Relaxed structures from a DFT study of an interstitial O2 molecule in amorphous In-Ga-Zn oxide (In:Ga:Zn = 5:1:3)

They can include metastable forms and reference structures, such as a clean host or a free molecule. Learned potentials proposed many of the starting structures, and made any amorphous part.

A periodic cell (Ga8In40O98Zn24, net moment 2 μB), relaxed in r2SCAN:
170
Lattice="12.8931 0 0 0 12.8931 0 0 0 12.8931" pbc="T T T"
O 3.855 4.052 0.028
In 9.798 8.424 0.075
In 5.663 10.244 0.152
In 6.381 6.838 0.331
O 11.466 1.372 0.396
Zn 2.717 5.598 0.491
O 1.385 2.543 0.631
O 8.807 12.558 0.598
Zn 0.23 4.119 0.685
O 4.255 6.895 0.724
O 4.751 12.023 0.663
O 1.994 12.279 0.718
O 6.012 1.962 1.076
O 0.137 9.178 1.088
O 6.97 4.811 1.232
O 8.233 7.251 1.154
Zn 7.955 1.378 1.27
In 3.335 2.372 1.341
O 9.368 2.791 1.34
In 9.156 4.975 1.361
O 1.017 5.744 1.401
O 7.191 10.168 1.567
O 11.623 11.545 1.625
Zn 0.884 7.588 1.798
O 4.509 9.603 1.851
O 10.542 6.412 2.021
O 9.918 9.375 2.037
O 12.658 12.145 1.977
In 8.814 11.296 2.257
In 3.611 11.854 2.336
O 12.16 3.783 2.447
Ga 4.173 7.835 2.368
In 11.094 1.866 2.467
Zn 11.788 9.483 2.575
O 3.779 0.993 2.847
O 2.669 3.697 2.858
O 2.441 7.842 2.934
O 7.364 0.883 3.129
Zn 5.594 1.573 3.095
O 5.398 6.623 3.1
In 9.071 7.6 3.141
O 9.958 0.004 3.289
In 6.618 4.973 3.283
In 12.023 5.759 3.302
O 0.053 1.265 3.434
In 6.176 9.852 3.381
O 8.64 5.318 3.497
O 12.493 7.832 3.458
In 0.892 3.18 3.713
O 5.471 3.392 3.938
O 2.262 11.232 3.852
O 5.187 11.638 3.984
Zn 3.742 4.345 4.21
O 11.925 10.677 4.231
O 8.109 10.838 4.228
Ga 8.676 1.36 4.293
O 10.215 2.425 4.333
O 7.287 8.185 4.302
O 4.572 8.764 4.313
Zn 2.723 9.39 4.26
O 0.881 5.331 4.527
In 0.475 12.391 4.465
Zn 2.065 6.816 4.568
Ga 5.435 7.222 4.974
O 10.048 8.203 4.998
In 9.389 4.2 5.131
In 10.228 11.844 5.127
O 11.178 5.239 5.214
O 3.779 6.096 5.249
In 12.198 8.719 5.347
Zn 6.734 12.17 5.266
O 7.827 2.824 5.413
O 6.516 5.595 5.444
In 3.666 12.093 5.442
O 1.49 8.48 5.493
O 8.466 0.19 5.747
O 1.94 0.273 5.823
In 8.282 9.313 5.827
O 0.743 3.012 5.855
O 11.894 12.876 6.027
O 3.716 3.517 6.088
In 5.935 3.575 6.081
O 5.219 0.335 6.216
Zn 10.161 6.768 6.392
Zn 2.403 2.08 6.457
In 0.126 5.206 6.533
O 3.618 10.329 6.611
In 12.036 2.021 6.675
O 5.711 7.945 6.748
O 6.739 10.666 6.758
O 9.55 10.75 6.792
Ga 3.561 5.225 6.904
O 12.575 10.045 6.943
O 9.025 5.24 6.995
O 12.026 7.12 6.98
Zn 8.233 1.638 7.07
In 7.164 6.416 7.314
In 1.727 9.513 7.265
Ga 5.23 9.664 7.267
O 10.118 2.233 7.436
O 8.667 7.973 7.452
O 1.967 5.73 7.571
O 6.378 2.376 7.722
O 5.221 5.118 7.748
Zn 12.688 12.006 7.672
Ga 5.011 1.086 7.873
Zn 10.897 10.102 7.962
Zn 8.087 11.635 7.988
O 12.174 4.018 8.067
O 3.241 1.544 8.164
O 12.846 1.143 8.466
O 1.458 11.309 8.53
In 10.025 4.055 8.571
O 8.446 0.547 8.753
Zn 11.645 7.262 8.871
O 2.218 8.414 8.918
O 4.988 9.81 9.138
O 11.29 11.711 9.089
In 1.919 0.346 9.216
In 10.549 0.77 9.242
O 5.737 0.418 9.397
O 6.955 6.86 9.362
O 10.8 8.907 9.431
O 8.072 3.981 9.481
In 8.711 8.601 9.5
O 8.049 10.556 9.621
O 10.347 5.837 9.746
In 2.093 6.351 9.664
In 7.084 2.068 9.807
In 5.435 5.184 9.815
In 0.124 3.251 9.927
Zn 5.393 11.539 9.948
O 2.052 4.227 10.018
Zn 5.535 8.159 9.989
O 0.02 6.581 10.119
In 2.468 10.08 10.081
O 10.86 2.686 10.167
O 4.123 6.739 10.237
O 3.326 12.007 10.332
O 5.248 3.232 10.525
In 8.393 5.688 10.735
Zn 11.604 10.513 10.671
O 1.363 1.636 10.803
O 0.425 9.521 11.037
In 3.182 2.929 11.136
O 9.837 0.372 11.191
Ga 11.316 5.62 11.386
O 8.654 7.705 11.355
In 8.476 11.664 11.381
Ga 0.258 7.757 11.591
O 6.504 5.438 11.65
O 6.418 11.797 11.651
O 7.684 2.225 11.836
O 12.433 4.228 11.772
O 1.93 7.023 11.921
O 5.712 8.486 11.943
O 10.099 10.399 12.041
O 12.609 11.984 11.972
In 9.889 2.474 12.085
Zn 3.65 7.968 12.056
O 3.046 9.866 12.096
O 9.711 4.765 12.197
Zn 3.356 12.388 12.19
O 3.908 1.377 12.315
O 11.497 7.262 12.279
Zn 5.767 0.543 12.645
In 6.068 3.574 12.618
In 0.576 0.88 12.694
Zn 10.773 12.424 12.718
In 1.085 10.54 12.839

A periodic cell (Ga8In40O98Zn24, net moment 2 μB), relaxed in HSE06:
170
Lattice="12.8931 0 0 0 12.8931 0 0 0 12.8931" pbc="T T T"
O 3.87 4.036 0.041
In 9.772 8.436 0.05
In 5.685 10.24 0.172
In 6.392 6.84 0.289
O 11.474 1.385 0.396
Zn 2.745 5.609 0.461
O 1.374 2.551 0.591
O 8.812 12.544 0.604
Zn 0.234 4.136 0.699
O 4.282 6.897 0.719
O 4.726 11.989 0.657
O 1.964 12.285 0.713
O 6.058 1.954 1.036
O 8.232 7.259 1.13
O 0.151 9.189 1.14
O 6.962 4.828 1.226
Zn 7.982 1.372 1.265
In 3.291 2.384 1.335
O 9.381 2.807 1.3
In 9.14 4.978 1.357
O 1.058 5.747 1.374
O 7.193 10.166 1.578
O 11.614 11.593 1.695
Zn 0.888 7.574 1.819
O 4.535 9.573 1.85
O 9.915 9.369 2.024
O 12.673 12.057 2.009
O 10.526 6.384 2.057
In 8.8 11.293 2.262
In 3.612 11.882 2.341
Ga 4.181 7.823 2.368
In 11.097 1.888 2.45
O 12.174 3.79 2.468
Zn 11.765 9.397 2.614
O 3.807 1.012 2.793
O 2.641 3.649 2.898
O 2.455 7.835 2.943
O 7.368 0.892 3.117
Zn 5.612 1.618 3.052
O 5.367 6.608 3.132
In 9.059 7.602 3.124
In 6.608 4.995 3.276
O 9.96 12.876 3.289
O 0.042 1.247 3.423
In 11.991 5.738 3.353
In 6.173 9.845 3.384
O 8.619 5.311 3.495
O 12.51 7.783 3.503
In 0.867 3.162 3.743
O 2.271 11.244 3.841
O 5.485 3.413 3.936
O 5.171 11.632 3.971
Zn 3.741 4.331 4.214
Zn 2.727 9.393 4.24
O 11.946 10.679 4.243
O 8.076 10.835 4.213
Ga 8.672 1.353 4.279
O 10.163 2.452 4.257
O 7.308 8.186 4.28
O 4.581 8.769 4.322
In 0.5 12.41 4.497
O 0.863 5.32 4.559
Zn 2.04 6.819 4.575
Ga 5.399 7.211 4.991
O 10.062 8.197 4.983
In 9.366 4.197 5.124
In 10.264 11.864 5.126
O 11.167 5.197 5.24
O 3.755 6.09 5.261
Zn 6.748 12.157 5.261
O 7.825 2.822 5.427
In 12.214 8.723 5.366
In 3.69 12.069 5.449
O 6.505 5.597 5.456
O 1.5 8.502 5.5
O 8.488 0.19 5.729
O 1.986 0.274 5.797
In 8.3 9.314 5.799
O 0.748 2.992 5.87
O 11.917 12.887 6.031
O 3.737 3.515 6.093
In 5.945 3.588 6.085
O 5.233 0.295 6.237
Zn 10.163 6.76 6.374
Zn 2.431 2.074 6.454
In 0.13 5.199 6.556
O 3.634 10.329 6.622
In 12.08 2.012 6.741
O 5.707 7.937 6.743
O 6.762 10.647 6.74
O 9.569 10.747 6.752
Ga 3.564 5.217 6.91
O 9.023 5.242 6.99
O 12.025 7.104 6.975
O 12.592 10.034 6.959
Zn 8.251 1.642 7.053
In 7.167 6.429 7.304
In 1.75 9.523 7.268
Ga 5.253 9.662 7.262
O 10.152 2.24 7.435
O 8.654 7.987 7.441
O 1.974 5.708 7.595
O 6.367 2.381 7.717
Zn 12.683 12.002 7.7
O 5.215 5.119 7.755
Ga 5.025 1.078 7.875
Zn 10.898 10.111 7.952
Zn 8.104 11.627 7.973
O 12.203 4.006 8.094
O 3.253 1.524 8.161
O 12.866 1.097 8.474
O 1.465 11.316 8.533
In 10.045 4.054 8.563
O 8.444 0.56 8.718
Zn 11.647 7.261 8.87
O 2.215 8.439 8.93
O 5.05 9.813 9.12
O 11.265 11.72 9.095
In 1.933 0.351 9.216
In 10.523 0.773 9.247
O 6.951 6.843 9.347
O 5.745 0.427 9.407
O 10.79 8.904 9.408
O 8.11 3.97 9.463
In 8.713 8.612 9.484
O 8.089 10.565 9.613
O 10.357 5.825 9.745
In 2.099 6.364 9.671
In 7.087 2.08 9.789
In 5.424 5.191 9.811
In 0.13 3.289 9.976
Zn 5.526 8.158 9.984
Zn 5.369 11.546 9.957
O 2.053 4.243 10.071
O 0.033 6.597 10.113
In 2.386 10.095 10.105
O 10.884 2.675 10.17
O 4.122 6.738 10.23
O 3.306 11.994 10.335
O 5.241 3.25 10.526
In 8.388 5.683 10.702
Zn 11.566 10.508 10.674
O 1.361 1.644 10.79
In 3.192 2.93 11.149
O 0.389 9.528 11.06
O 9.778 0.396 11.168
O 8.656 7.697 11.32
Ga 11.283 5.635 11.405
In 8.462 11.665 11.38
O 6.513 5.434 11.633
Ga 0.254 7.754 11.584
O 6.415 11.779 11.662
O 7.695 2.275 11.794
O 12.408 4.257 11.787
O 1.934 7.049 11.905
O 5.706 8.499 11.945
O 10.061 10.389 12.029
O 12.585 11.981 12.015
In 9.872 2.497 12.06
Zn 3.645 8.001 12.077
O 2.989 9.876 12.096
O 9.688 4.79 12.194
Zn 3.331 12.376 12.196
O 3.888 1.371 12.32
O 11.487 7.279 12.279
In 6.084 3.575 12.608
Zn 5.731 0.526 12.653
In 0.571 0.886 12.668
Zn 10.746 12.474 12.677
In 1.057 10.537 12.863

A periodic cell (Ga8In40O98Zn24, charge -1, net moment 1 μB), relaxed in r2SCAN:
170
Lattice="12.8931 0 0 0 12.8931 0 0 0 12.8931" pbc="T T T"
O 3.855 4.049 0.035
In 9.786 8.419 0.07
In 5.705 10.25 0.146
In 6.384 6.837 0.307
O 11.454 1.418 0.387
Zn 2.724 5.603 0.485
O 8.754 12.564 0.604
O 1.391 2.54 0.653
Zn 0.223 4.116 0.691
O 4.265 6.898 0.722
O 4.792 12.025 0.664
O 2.04 12.265 0.731
O 0.137 9.093 0.987
O 6.004 1.968 1.101
O 6.962 4.807 1.229
O 8.223 7.238 1.151
Zn 7.94 1.358 1.32
In 3.343 2.366 1.353
O 9.34 2.782 1.354
In 9.152 4.961 1.359
O 1.035 5.733 1.401
O 7.222 10.151 1.562
O 11.62 11.508 1.599
Zn 0.893 7.575 1.827
O 4.537 9.595 1.837
O 10.529 6.402 2.019
O 9.916 9.345 2.03
O 12.661 12.255 1.967
In 8.871 11.277 2.234
In 3.626 11.837 2.318
O 12.146 3.81 2.445
Ga 4.188 7.834 2.37
In 11.099 1.864 2.465
Zn 11.81 9.559 2.509
O 3.773 0.978 2.857
O 2.681 3.696 2.872
O 2.457 7.842 2.94
Zn 5.576 1.575 3.121
O 5.377 6.596 3.117
In 9.079 7.603 3.134
O 7.34 0.89 3.179
O 9.941 0.027 3.296
In 6.62 4.966 3.28
In 12.008 5.778 3.31
O 12.49 7.851 3.434
In 6.201 9.854 3.371
O 0.027 1.339 3.484
O 8.637 5.311 3.499
In 0.886 3.222 3.72
O 2.277 11.211 3.827
O 5.468 3.397 3.953
O 5.197 11.628 3.978
Zn 3.746 4.36 4.221
O 11.914 10.663 4.246
O 8.145 10.832 4.214
Ga 8.687 1.359 4.305
O 10.215 2.437 4.341
O 7.292 8.181 4.295
O 4.59 8.761 4.302
Zn 2.746 9.388 4.276
In 0.448 12.376 4.333
O 0.874 5.348 4.532
Zn 2.069 6.821 4.575
Ga 5.437 7.216 4.978
O 10.047 8.19 5.004
In 9.386 4.205 5.139
In 10.227 11.833 5.117
O 11.175 5.245 5.222
Zn 6.735 12.184 5.244
O 3.775 6.099 5.27
In 12.198 8.73 5.323
O 7.827 2.829 5.434
In 3.646 12.106 5.413
O 6.52 5.595 5.45
O 1.494 8.482 5.492
O 1.91 0.277 5.744
O 8.465 0.185 5.759
In 8.288 9.312 5.822
O 0.737 3.042 5.876
O 11.9 12.864 5.994
O 3.703 3.514 6.096
In 5.929 3.578 6.091
O 5.205 0.34 6.194
Zn 2.383 2.059 6.435
Zn 10.167 6.772 6.408
In 0.122 5.206 6.548
In 12.034 1.997 6.636
O 3.62 10.333 6.586
O 5.713 7.949 6.743
O 6.745 10.674 6.737
O 9.554 10.745 6.791
Ga 3.547 5.217 6.92
O 12.576 10.025 6.948
O 9.027 5.245 7.004
O 12.029 7.123 6.989
Zn 8.239 1.642 7.076
Ga 5.236 9.675 7.248
In 7.165 6.419 7.317
In 1.732 9.516 7.264
O 10.131 2.234 7.428
O 8.658 7.98 7.459
O 1.96 5.741 7.588
Zn 12.691 12.001 7.628
O 6.357 2.368 7.722
O 5.213 5.114 7.75
Ga 4.99 1.074 7.859
Zn 10.901 10.097 7.962
Zn 8.096 11.641 7.982
O 3.214 1.509 8.14
O 12.174 4.037 8.093
O 12.841 1.149 8.455
O 1.452 11.318 8.516
In 10.033 4.048 8.576
O 8.449 0.557 8.754
Zn 11.658 7.271 8.884
O 2.225 8.426 8.923
O 5.02 9.808 9.114
O 11.301 11.713 9.071
In 1.891 0.349 9.243
In 10.56 0.769 9.252
O 5.725 0.405 9.376
O 6.941 6.845 9.362
O 10.793 8.906 9.432
O 8.073 3.967 9.475
In 8.707 8.613 9.508
O 8.071 10.573 9.62
O 10.343 5.838 9.747
In 2.076 6.364 9.69
In 7.068 2.059 9.796
In 5.42 5.178 9.817
In 0.121 3.243 9.936
Zn 5.385 11.53 9.941
O 2.054 4.233 10.028
Zn 5.515 8.155 9.976
In 2.399 10.092 10.103
O 10.853 2.688 10.172
O 0.013 6.605 10.157
O 4.117 6.736 10.239
O 3.315 12.001 10.329
O 5.232 3.226 10.522
In 8.391 5.677 10.728
Zn 11.604 10.535 10.67
O 1.357 1.642 10.83
O 0.409 9.521 11.036
O 9.871 0.359 11.206
In 3.168 2.923 11.153
Ga 11.316 5.614 11.383
O 8.631 7.697 11.353
In 8.495 11.683 11.395
O 6.503 5.422 11.646
O 6.427 11.795 11.63
Ga 0.245 7.777 11.663
O 7.649 2.192 11.828
O 12.446 4.237 11.773
O 1.932 7.035 11.931
O 5.705 8.492 11.931
O 12.675 12.004 11.912
O 10.095 10.383 12.033
In 9.872 2.436 12.093
Zn 3.641 7.999 12.076
O 3.026 9.881 12.103
O 9.704 4.745 12.193
Zn 3.381 12.378 12.19
O 3.924 1.374 12.321
O 11.469 7.247 12.288
Zn 5.797 0.552 12.642
In 6.062 3.562 12.621
In 0.568 0.856 12.774
Zn 10.824 12.394 12.774
In 1.059 10.566 12.863

A periodic cell (Ga8In40O98Zn24, charge -1, net moment 1 μB), relaxed in HSE06:
170
Lattice="12.8931 0 0 0 12.8931 0 0 0 12.8931" pbc="T T T"
O 3.874 4.028 0.045
In 9.765 8.422 0.051
In 5.734 10.244 0.168
In 6.389 6.836 0.268
O 11.456 1.431 0.388
Zn 2.755 5.613 0.445
O 1.373 2.55 0.615
O 8.776 12.546 0.613
Zn 0.225 4.137 0.708
O 4.289 6.898 0.719
O 4.755 11.981 0.652
O 2.001 12.276 0.734
O 6.059 1.949 1.05
O 0.151 9.094 1.024
O 8.211 7.253 1.13
O 6.957 4.819 1.226
Zn 7.974 1.351 1.31
In 3.292 2.384 1.348
O 9.357 2.797 1.322
In 9.136 4.959 1.357
O 1.079 5.738 1.364
O 7.225 10.167 1.58
O 11.629 11.501 1.603
Zn 0.891 7.556 1.85
O 4.572 9.553 1.833
O 10.505 6.38 2.045
O 9.909 9.336 2.019
O 12.613 12.263 1.991
In 8.869 11.272 2.249
In 3.617 11.874 2.319
Ga 4.195 7.816 2.375
In 11.11 1.886 2.457
O 12.155 3.833 2.467
Zn 11.8 9.54 2.524
O 3.804 1.003 2.798
O 2.653 3.661 2.911
O 2.468 7.832 2.949
Zn 5.598 1.619 3.07
In 9.067 7.61 3.117
O 7.346 0.9 3.162
O 5.344 6.574 3.151
O 9.942 0.009 3.303
In 6.617 4.987 3.277
In 11.964 5.774 3.36
In 6.193 9.849 3.375
O 0.017 1.357 3.495
O 8.621 5.306 3.501
O 12.486 7.826 3.457
In 0.861 3.235 3.757
O 2.281 11.219 3.807
O 5.488 3.415 3.95
O 5.176 11.622 3.965
Zn 3.754 4.346 4.222
Zn 2.745 9.39 4.249
O 8.116 10.831 4.207
Ga 8.683 1.349 4.292
O 10.162 2.464 4.269
O 7.308 8.185 4.274
O 4.596 8.761 4.311
O 11.93 10.665 4.257
In 0.459 12.395 4.331
O 0.846 5.353 4.563
Zn 2.052 6.824 4.589
Ga 5.403 7.205 4.996
O 10.056 8.184 4.993
In 9.366 4.201 5.137
In 10.255 11.852 5.119
O 11.163 5.209 5.247
Zn 6.743 12.167 5.245
O 3.754 6.09 5.285
In 12.208 8.736 5.33
In 3.66 12.079 5.42
O 7.826 2.828 5.451
O 6.511 5.598 5.464
O 1.5 8.503 5.494
O 8.481 0.186 5.747
O 1.946 0.28 5.699
In 8.302 9.312 5.798
O 0.743 3.037 5.9
O 11.923 12.872 5.987
O 3.726 3.506 6.097
In 5.942 3.586 6.097
O 5.211 0.293 6.217
Zn 2.411 2.048 6.422
Zn 10.168 6.765 6.394
In 0.125 5.199 6.577
O 3.632 10.33 6.598
In 12.077 1.982 6.689
O 5.71 7.941 6.741
O 6.767 10.656 6.724
O 9.571 10.742 6.757
Ga 3.55 5.201 6.927
O 9.027 5.248 7.002
O 12.028 7.106 6.987
O 12.591 10.01 6.956
Zn 8.265 1.644 7.065
Ga 5.257 9.672 7.246
In 7.17 6.429 7.311
In 1.75 9.52 7.266
O 10.167 2.245 7.422
O 8.643 7.994 7.452
O 1.969 5.716 7.612
Zn 12.684 11.993 7.642
O 6.352 2.363 7.718
O 5.211 5.101 7.754
Ga 5.005 1.06 7.863
Zn 10.904 10.095 7.949
Zn 8.12 11.633 7.974
O 3.225 1.484 8.131
O 12.202 4.03 8.128
O 12.85 1.095 8.455
O 1.455 11.323 8.513
In 10.054 4.044 8.572
O 8.467 0.57 8.737
Zn 11.661 7.264 8.888
O 2.222 8.452 8.936
O 5.083 9.809 9.101
O 11.277 11.712 9.068
In 1.9 0.353 9.238
In 10.558 0.766 9.267
O 6.939 6.826 9.349
O 5.741 0.409 9.386
O 10.781 8.898 9.41
O 8.104 3.959 9.455
In 8.707 8.622 9.495
O 8.11 10.582 9.618
O 10.352 5.823 9.75
In 2.087 6.377 9.697
In 7.08 2.067 9.78
In 5.418 5.175 9.81
In 0.131 3.289 9.987
Zn 5.498 8.146 9.971
Zn 5.365 11.534 9.954
O 2.059 4.249 10.086
In 2.315 10.109 10.124
O 10.876 2.674 10.177
O 0.029 6.618 10.156
O 4.12 6.721 10.217
O 3.295 11.989 10.327
O 5.234 3.234 10.527
In 8.389 5.67 10.698
Zn 11.563 10.529 10.668
O 1.355 1.653 10.809
O 0.368 9.53 11.058
O 9.853 0.36 11.204
In 3.181 2.919 11.164
O 8.632 7.689 11.323
Ga 11.283 5.629 11.404
In 8.491 11.684 11.396
O 6.513 5.415 11.631
O 6.431 11.779 11.647
Ga 0.244 7.776 11.656
O 7.687 2.241 11.784
O 12.417 4.262 11.791
O 1.945 7.069 11.911
O 5.689 8.505 11.933
O 12.654 12.013 11.929
O 10.064 10.369 12.026
In 9.873 2.453 12.078
Zn 3.631 8.053 12.12
O 2.957 9.907 12.105
O 9.683 4.771 12.193
Zn 3.342 12.353 12.194
O 3.893 1.361 12.33
O 11.463 7.263 12.289
In 6.088 3.557 12.609
Zn 5.746 0.525 12.651
In 0.557 0.866 12.75
Zn 10.806 12.416 12.785
In 1.014 10.576 12.888
